Simulation summary

Formula  System  Functional  Remark  (7+/5+) thermodynamic transition level above the valence band edge [eV]  (7+/5+) thermodynamic transition level below the conduction band edge [eV]
rutile O2Ti  P-for-O substitution (P(O))  r2SCAN with HSE06 band edges  a charge may not be stable; an unsure finite-size correction; the host's gap is unsure; this method missed its lab check  2.69  0.69